DFT results

Ga2GeSe (I-42d, no. 122) by r2SCAN => a-axis thermal pressure coefficient at 300 K 1.6 MPa/K, thermal pressure coefficient along the b axis at 300 K 1.6 MPa/K, thermal pressure coefficient along the c axis at 300 K 1.6 MPa/K
Ca3BN3 (P4/mmm, no. 123) by r2SCAN => a-axis thermal pressure coefficient at 300 K 3.3 MPa/K, thermal pressure coefficient along the b axis at 300 K 3.3 MPa/K, thermal pressure coefficient along the c axis at 300 K 2.7 MPa/K
Zr3Al4C6 (R-3m) by r2SCAN => a-axis thermal pressure coefficient at 300 K 3.2 MPa/K, thermal pressure coefficient along the b axis at 300 K 3.2 MPa/K, thermal pressure coefficient along the c axis at 300 K 3.9 MPa/K
2H delafossite copper aluminum oxide by r2SCAN => a-axis thermal pressure coefficient at 300 K 3.5 MPa/K, thermal pressure coefficient along the b axis at 300 K 3.5 MPa/K, thermal pressure coefficient along the c axis at 300 K 2.7 MPa/K
calcite-type scandium borate by r2SCAN => a-axis thermal pressure coefficient at 300 K 2.1 MPa/K, thermal pressure coefficient along the b axis at 300 K 2.1 MPa/K, thermal pressure coefficient along the c axis at 300 K 2.9 MPa/K
ferroelectric LiNbO3 (R3c) by r2SCAN => a-axis thermal pressure coefficient at 300 K 4.7 MPa/K, thermal pressure coefficient along the b axis at 300 K 4.7 MPa/K, thermal pressure coefficient along the c axis at 300 K 3.7 MPa/K
orthorhombic-II hafnium oxide by r2SCAN => a-axis thermal pressure coefficient at 300 K 7.5 MPa/K, thermal pressure coefficient along the b axis at 300 K 6.5 MPa/K, thermal pressure coefficient along the c axis at 300 K 4.3 MPa/K
TiGe2 (P6222) by r2SCAN => a-axis thermal pressure coefficient at 300 K 4.7 MPa/K, thermal pressure coefficient along the b axis at 300 K 4.7 MPa/K, thermal pressure coefficient along the c axis at 300 K 4.5 MPa/K
ordered GeTe0.25Se0.75 (R3m, no. 160) by r2SCAN+rVV10 => a-axis thermal pressure coefficient at 300 K 2.1 MPa/K, thermal pressure coefficient along the b axis at 300 K 2.1 MPa/K, thermal pressure coefficient along the c axis at 300 K 0.91 MPa/K
2H-tungsten diselenide (P6_3/mmc, no. 194) by r2SCAN+rVV10 => a-axis thermal pressure coefficient at 300 K 1.7 MPa/K, thermal pressure coefficient along the b axis at 300 K 1.7 MPa/K, thermal pressure coefficient along the c axis at 300 K 0.60 MPa/K
Ni2SrP4 (Fddd, no. 70) by r2SCAN => a-axis thermal pressure coefficient at 300 K 3.5 MPa/K, thermal pressure coefficient along the b axis at 300 K 3.9 MPa/K, thermal pressure coefficient along the c axis at 300 K 2.9 MPa/K
α-lead(II) oxide (P4/nmm, no. 129) by r2SCAN+rVV10 => a-axis thermal pressure coefficient at 300 K 2.2 MPa/K, thermal pressure coefficient along the b axis at 300 K 2.2 MPa/K, thermal pressure coefficient along the c axis at 300 K 0.97 MPa/K